Computed values

At the DFT-PBEsol level, Y3Si6N11 in No. 100 ((001) in-plane biaxial strain of -1.5%) (remark: doubtful) shows an average electron effective mass of 1.07 m0. At the GFN1-xTB (tight binding) level, Ge3Si2C in No. 156 ((0001) in-plane biaxial strain of -1.5%) shows a volume of 19.5 Å^3/atom.